RhSi (Pnma), iodine trapped by the silicon vacancy by r2SCAN (remark: not checked against measurements; the lowest interstitial has a host atom off its site, which may take a high barrier to reach; the small cell strains the interstitial, raising its energy) -> log₁₀ cv for 50% I trapping at 100 °C (cv in vacancies per host atom) -71.4, log₁₀ cv for 50% I trapping at 400 °C (cv in vacancies per host atom) -39.5, log₁₀ cv for 50% I trapping at 800 °C (cv in vacancies per host atom) -24.6
AlTiN2 (I41/amd), iodine trapped by the titanium vacancy by r2SCAN+rVV10 on rescaled r2SCAN geometries (remark: not checked against measurements; the small cell strains the interstitial, raising its energy; the lone vacancy reconstructs, with one Al atom moved from its own site to a site of Ti) -> log₁₀ cv for 50% I trapping at 100 °C (cv in vacancies per host atom) -58.3, log₁₀ cv for 50% I trapping at 400 °C (cv in vacancies per host atom) -32.3, log₁₀ cv for 50% I trapping at 800 °C (cv in vacancies per host atom) -20.2